r2SCAN meta-GGA predicts that vacancy-ordered double perovskite rubidium chloroplatinate (under biaxial strain of +1% in the (001) plane, other dimensions fixed) (remark: doubtful) has a directionally averaged hole effective mass (harmonic mean) of 2.823 m_0.
HSE12+SOC predicts that C4H12Br6O4Ta2 (P-1, triclinic) (under an applied pressure of 1.5 GPa) (remark: doubtful) has a directionally averaged hole effective mass (harmonic mean) of 3.485 m_0.
r2SCAN meta-GGA gives Rb6OSe2 (P-3m1, trigonal) (remark: doubtful) a directionally averaged hole effective mass (harmonic mean) of 2.313 m_0.
r2SCAN+D3(BJ) predicts that C16H10CdN4O2 (P-1, triclinic) has a directionally averaged hole effective mass (harmonic mean) of 2.284 m_0, a Voigt–Reuss–Hill shear modulus of 7.49 GPa, an E_Hill of 19.62 GPa and a VRH Poisson's ratio of 0.310.